HSE06 ΔSCF on r2SCAN+rVV10 geometries run on bare (0001)-oriented β-Si3N4 surface, surface Si atom (bonded to 3 N, and to N of the adsorbate; 0.2 Å below the adsorbate-free surface's top heavy atom; one of 2 alike) beside reacted Ta(NMe2)5 (split into C8H23N4Ta (on N and Si), H (on N) and C2H6N (on Si)), surface coverage 0.67 nm⁻² (remark: its lab check passed, but had no case like this; the surface is metastable, as it has a lower form; other products may be lower) finished: EB(Si 2p3/2) (adsorbate-free surface E_vac = 0, calibrated to one experimental line) = 107.16 eV, Si 2p3/2 binding energy shift relative to the substrate peak = 0.35 eV
optB88-vdW//rev-vdW-DF2 run on Br loss from SiBrCl2* to give SiCl2* and Br* on the Si-terminated (210) facet of HfSi (axis convention b < c < a) (remark: not checked against measurements) finished: ΔEr (each adsorbed species calculated separately) = -0.31 eV
PBEsol on rescaled r2SCAN geometries run on ruthenium metal (Ru) in No. 194, defect pair of interstitial oxygen and off-center chlorine substituting for ruthenium, pair at 3.02 Å in a cell of 96 lattice sites, no bridging host atoms, 3 Ru in the first shell of Cl, 4 in that of O (remark: not checked against measurements; may include binding to the vacancy beside Cl; the interaction reaches far, so further shells and periodic images may matter) finished: binding energy of the complex (positive if association is favoured) = 0.252 eV
HSE06-D3(BJ)//r2SCAN+rVV10 run on 4H-SiC(0001) slab whose top-layer Si atoms are each capped with a single H, etch step (*C)Si(OH)3 + H2O(g) → *CH + Si(OH)4(g) (H2O breaking the last Si-C back bond; once the site has reacted with 2 H2O), supercell cross-section 0.98 nm² (remark: r2SCAN+rVV10 missed its lab check on barriers; may include the relief of strain in an etched pit; on the hexagonally stacked one of this polytype's two terraces) finished: reverse barrier height measured from the adsorbed product state = 4.35 eV
rev-vdW-DF2//r2SCAN+rVV10 run on amorphous Ta2O5 with 4.7 OH/nm², reaction O-Zr(NEtMe)3* + H2O → O-Zr(NEtMe)2(OH)* + HNEtMe (co-reactant's ligand exchange; following O-H* + Zr(NEtMe)4 → O-Zr(NEtMe)3* + HNEtMe; the grafted Zr is bonded to one O and one OH of the surface), periodic surface cell, 1.27 nm² (remark: r2SCAN+rVV10 missed its lab check on barriers; a barrierless path may exist; a higher saddle may lie on the way; a lower path may exist; one patch of a glass that a learned potential made; other bonds change too; the saddle covers only a later part of the step; the saddle covers only part of the step) finished: activation energy of the reverse reaction starting from the adsorbed products = 0.11 eV
optB88-vdW//rev-vdW-DF2 run on the reaction Ir(CH2CHCHCH2)(Cp)* → Ir(cyclo[CCHCHCHCH])(CH2CHCHCH2)* + H* on Ir(111) precovered with 1.9 (Cp) per nm², 1.61 nm² cell (remark: the same calculation in rev-vdW-DF2 missed its lab check on clean surfaces' barriers; the layer has a lower arrangement that the search missed; any barrier to entering the layer is left out) finished: ETS − E(gas-phase reactant) = -0.64 eV
TASK run on interstitially incorporated O close to where an amorphous Al2O3 film meets a single layer of MoS2, 2.1 Å from interface 1 inside amorphous Al2O3, coordinated by 1 Al + 1 O in the +2 charge state and by 2 Al + 1 H in the -2 state (remark: one site in one model; the glass itself may hold the carrier; the defect moves or rebonds away from this site; the same calculation in HSE06 missed its lab check) finished: Fermi level at the 0/-2 charge-state crossover, relative to the monolayer MoS2 VBM = 0.90 eV
rev-vdW-DF2 run on the reaction SiH2I2* → SiHI2* + H* on Si-terminated PtSi(011) (axes b < a < c) precovered with 6.3 Cl per nm², 1.58 nm² cell (remark: not checked against measurements; the surface itself rearranges) finished: ΔEr (each adsorbed species calculated separately) = 0.27 eV
r²SCAN run on gallium(III) nitride (GaN), nearest-neighbor Mn_{Ga}–N_{i} pair, lowest-energy structure taken separately for each charge (remark: not checked against measurements) finished: defect relaxation volume for q = 0 = 11.0 Å³, slope of the defect formation energy versus biaxial strain in the (001) plane (tensile positive) for charge state 0 = -250 meV/%, strain derivative of the defect formation energy for uniaxial stress along [100] (tensile strain positive), charge state 0, minimum over defect orientations = -125 meV/%, strain derivative of the defect formation energy for uniaxial stress along [100] (tensile strain positive), charge state 0, maximum over defect orientations = -3 meV/%
LDA run on perovskite BaZrO3 with 2 Sc for Zr and 1 O vacancy in 8 formula units, lowest arrangement found, stress-free, space group Amm2, pseudocubic axes a ≤ b ≤ c, single domain at 0 K and fixed strain (remark: the same calculation in r2SCAN+rVV10 missed its lab check; functionals disagree on whether it's polar; the cell is polar, so this may be a frozen ferroelectric's response) finished: mean static dielectric constant ε0 = 41.6, a-axis static dielectric constant = 39.5, static εr along b = 39.5, static dielectric constant along c = 45.9
DD-r2SCAN run on rutile GeO2 in P42/mnm, As on Ge's site next to Sb on Ge's site, in its lowest form at each charge (remark: not checked against measurements) finished: lowest principal elastic dipole moment at charge 0 (positive sign: defect expands the lattice) = 24.9 eV, second-largest principal component of the elastic dipole tensor for charge state 0 (positive if the defect expands the lattice) = 29.5 eV, elastic dipole tensor, max. principal value (q = 0, > 0 for expansion) = 37.7 eV
r²SCAN run on oxygen vacancy near the a-Y2O3/a-SiO2 interface, site in the amorphous Y2O3 film, 2.7 Å off interface 1, CN = 4 (Y) (remark: one site in one model; one charge is only metastable; the glass itself may hold the carrier; not converged with the cell's size; the same calculation in HSE06 missed its lab check) finished: (-1/-2) charge transition level above the VBM of amorphous Y2O3 = 4.32 eV
r²SCAN run on a-InGaZnO (In:Ga:Zn = 2:3:1), O atom (bonded to 1 In and 2 Ga at 1.84 to 2.43 Å), pristine structure from quench run 6 (remark: such values missed their lab check; a learned potential made the glass) finished: ¹⁷O NMR quadrupolar coupling parameter C_Q = 6.07 MHz, EFG asymmetry parameter η = 0.40
r2SCAN+rVV10 run on Rh(111) surface carrying 12.1 adsorbed chlorine atoms per nm², with no termination before adsorption, 0.75 nm^2 surface supercell (remark: a rebuilt layer, which a real surface needn't reach; r2SCAN+rVV10's magnetism here may be an artefact) finished: average Bader charge on added Cl atoms coordinated to 2 Rh = -0.36 e, mean Cl-Rh bond length for added Cl bonded to 2 Rh = 2.360 Å
ωB97M-V//r2SCAN+rVV10 run on trimethylgallium molecule adsorbed on the bare (110) surface of InAs, associative (non-dissociative) adsorption at 0.64 nm⁻² (remark: the same calculation in r2SCAN+rVV10 missed its lab check) finished: adsorption energy (negative if bound) = -1.03 eV
r2SCAN with a full core hole run on low-density non-crystalline InGaZnO4 (mass density 4.75 g/cm³), O atom (of a hydroxyl; neighbours In at 2.18 Å (which has 5 O), In at 2.26 Å (5 O), In at 2.28 Å (5 O); H at 0.999 Å; 1.0 Å from the defect) at interstitial H (charge +1; as a hydroxyl; nearest metals In at 2.5 Å, In at 2.5 Å, Zn at 2.6 Å, In at 2.7 Å and In at 2.7 Å), broadened by 1 eV, energy scale aligned to the experimental peak of ZnO (remark: such values missed their lab check; a learned potential made the glass) finished: X-ray absorption onset E_onset at the O K edge (0.25 Mb criterion) = 533.31 eV, O K-edge XAS intensity-weighted average energy (IWAE, 528–548 eV) = 539.33 eV, E_peak (O K-edge XAS, peak 1 of 2) = 534.6 eV, O K-edge absorption peak energy (2nd of 2 peaks) = 538.6 eV
HSE06 on r2SCAN geometries run on InGaZnO4 (R3m) containing 1.4×10²¹ cm⁻³ of Sb_Zn defects (11.1% of Zn sites), crystalline, Ga and Zn in distinct layers, ordered neutral dopants, lattice constants fixed at pristine r2SCAN values, dopant site symmetry m, SOC neglected (remark: not checked against measurements; another form is close in energy, and other methods may prefer it) finished: EF relative to the CB edge (undoped host, equal number of excess electrons, jellium countercharge) = 1.374 eV
HSE06 run on cubic Y2O3 in Ia-3, Fe on Y's site, on the Y site with 6 O neighbours at a mean 2.28 Å, net spin 4 μB at charge -1 and 3 μB at charge -2, in a metastable form at charge -1 (remark: the host also self-traps holes; such energies were too low in their lab check) finished: vertical photoluminescence energy for hole capture at charge -2 = 3.85 eV
r²SCAN run on germanium (Ge), nearest-neighbor N_{Ge}–O_{i} pair, spin state with total moment 0 μB for defect charge +1 and 1 μB for defect charge 0 (remark: depends on the cell's size; such values missed their lab check) finished: lattice relaxation energy in charge state +1, starting from the relaxed structure of charge state 0 = 0.29 eV, dimensionless Huang–Rhys coupling constant S for the defect relaxing in charge state +1 from its charge 0 geometry = 16, effective mode energy in charge state +1, one-dimensional +1/0 configuration coordinate = 18 meV, lattice relaxation energy in charge state 0, starting from the relaxed structure of charge state +1 = 0.12 eV, dimensionless Huang–Rhys coupling constant S for the defect relaxing in charge state 0 from its charge +1 geometry = 12, effective mode energy in charge state 0, one-dimensional +1/0 configuration coordinate = 11 meV
r²SCAN run on a-InGaZnO (In:Ga:Zn = 1:2:1), O atom (bonded to 2 Ga and 1 Zn; 3.41 Å from the defect) at an O vacancy with one H 3.9 Å away (charge -1; as H on metal; the missing O was bonded to 1 In and 2 Ga; the metals nearest to the vacant site are In at 1.4 Å, Ga at 1.7 Å, Zn at 2.2 Å, Ga at 2.8 Å and Zn at 3.6 Å) (remark: not checked against measurements; a learned potential made the glass; metals trap two of the electrons, and in HSE06 such forms are almost never as stable as charge +1; without the cell's charged background, about 0.2 eV higher per unit of positive charge; with the core hole its sign may differ) finished: initial-state O 1s core-level binding energy shift relative to the O average in the defect-free film = 0.14 eV, O 1s binding energy shift in the initial-state approximation, relative to the same atom without the defect = -0.20 eV
rev-vdW-DF2 run on a parallel bilayer of MgBr2 sliding from AbC AbC to AbC BcA stacking, sites lettered from the bottom, anions in capitals (remark: not checked against measurements; sensitive to the choice of valence shells) finished: E_bind in the AbC AbC stacking = 12.58 meV/Å^2, sliding activation energy out of AbC AbC stacking = 11.97 meV per unit cell, interlayer sliding barrier per area (AbC AbC start) = 0.941 meV/Å^2, sliding barrier starting from the AbC BcA stacking configuration = 9.52 meV per unit cell, peak interlayer shear stress out of AbC AbC stacking = 209 MPa
PW6B95-D3(BJ)//ωB97X-D3(BJ) run on gas-phase reaction Co(tmeda)Cl2 + CH3 → Co(CH3N(CH2)CH2CH2N(CH3)CH3)Cl2 + CH4, tmeda: tetramethylethylenediamine (remark: the same calculation in ωB97M-V missed its lab check on activation energies; spin-contaminated) finished: TS enthalpy relative to isolated reactants (triplet surface, T = 298 K) = 34.8 kJ/mol
r2SCAN+rVV10 run on HBr adsorbate on a clean amorphous Al2O3 substrate, associative (non-dissociative) adsorption at 0.90 nm⁻² (remark: not checked against measurements; one small patch, and a learned potential made the glass; at best metastable, as a reacted form is lower in r2SCAN+rVV10) finished: adsorption energy (negative if bound) = -0.59 eV
LAK with a full core hole on r2SCAN geometries run on a-InGaZnO (In:Ga:Zn = 2:1:3), O atom (neighbours Zn at 1.89 Å (which has 4 O), Ga at 2.10 Å (5 O), In at 2.19 Å (5 O), In at 2.37 Å (6 O), Zn at 2.50 Å (5 O)), defect-free, melt-quenched sample 5, broadened by 1 eV, energy scale aligned to the experimental peak of ZnO (remark: not checked against measurements; a learned potential made the glass) finished: O K-edge absorption intensity at the top of peak 1 of 2 (as a cross section) = 1.02 Mb, X-ray absorption cross-section σ at the 2nd of 2 O K-edge peaks = 0.73 Mb